First-principles data

Q: What does HSE give for the (010) surface of Cd2ZnSeTe2 in Cm (6.6 Å film)?
A: The calculated band gap is 2.42 eV.

Q: What does HSE give for the Rh2O3(II)-type Ga2O3 (010) surface (10.0 Å thick layer)?
A: The calculated band gap is 2.71 eV.
When bulk Ga2O3 (β, C2/m) is measured, the optical gap is 4.55 eV (single crystal, (010) face, UV transmission).